First-principles data

SiO2(101) (α-cristobalite, 4.9 single silanols/nm²), band of the torsion of OH bonded to Si (one mode per cell) at the reacting site after the step Ge-O-H* + HfCl4 → Ge-O-HfCl3* + HCl (earlier: GeCl4 binds at O-H and loses Cl as HCl, then H2O replaces the grafted group's Cl with OH, releasing HCl (three times)), 1.6 nm² cell
functional: r2SCAN+rVV10
remark: not checked against measurements; the product may have lower forms; less sure, as it couples to atoms that were held
IR intensity per cell with the field normal to the surface: 14 km/mol